Formula & Symmetry & experimental value & Functional & Remark & Result \\
\hline
SnIn$_{2}$GeN$_{4}$ & I$\bar{4}$2m & - & SevenNet-l3i5 (machine-learned potential) & - & wavenumber of the lowest-lying optical phonon at the Brillouin zone centre (negative if imaginary) 81.60 cm-1 \\
Bi2CuO4 & P4/ncc & band gap 1.8 eV (p-type) & LDA & not the ground state & computed band gap 0.00 eV \\
CdGaAsSe & R3m & - & r2SCAN & - & lattice constant a 4.116 Å; c 20.86 Å; density ρ 5.470 g cm⁻³; mean nearest-neighbour distance 2.503 Å \\
In$_{2}$Te & R$\bar{3}$m & - & HSE06 & - & average DOS within approximately ±0.2 eV of the Fermi level 0.294 states/eV per atom \\